First-principles data

TiRuSi [Ima2], (011) facet, terminated by 2 Ru, with 2 Si and Ti beneath and, on the other side, Si-terminated, with Ti2Ru2 beneath by r2SCAN => mean surface energy 2.69 J/m², mean tensile surface stress averaged over directions 2.5 N/m
Cu2ZnGeS3Se [I-42m], random mixed crystal by HSE06 => theoretical band gap 1.41 eV